At the ωB97M-V/SMD//B3LYP-D4 level, the reaction [Ga(OH)3–OSi(OH)3]⁻(aq) + H3PO4(aq) (Ga–O cleavage, Ga silicate cluster model) (3 added explicit waters, c(etchant) = 1 mol/L, via initial addition of the new group to the metal) (remark: this method missed its lab check; includes the metal's uptake of water; the metal may hold too few waters; forms with a further bridge, which can be much lower, were left out) shows a relative electronic energy of IM1 with the bond uncleaved and a new non-water group on the metal center (separated reactants as zero) of -123.5 kJ mol⁻¹ and an electronic energy of the exit-channel complex relative to the separated-reactant asymptote of -113.5 kJ mol⁻¹. According to ωB97M-V/SMD//B3LYP-D4, F⁻-induced cleavage of the Si-C bond of SiF3-CH2F in water (cluster model of an as-deposited or plasma-treated low-k film) (with 3 extra explicit water molecules and 1 M etchant, via an associative route) (remark: this method missed its lab check) has an electronic energy of the first intermediate (adduct) relative to the separated reactants of -108.1 kJ mol⁻¹, an electronic energy of the second transition state (formation of the Si–O bond) with respect to the isolated reactants of -90.5 kJ mol⁻¹, an electronic energy of the addition intermediate Int2 relative to the separated-reactant asymptote of -106.0 kJ mol⁻¹, an electronic energy of TS3 (Si–C bond cleavage and H transfer) relative to separated reactants of 16.0 kJ mol⁻¹ and an electronic energy of the exit-channel complex relative to the separated-reactant asymptote of -212.0 kJ mol⁻¹.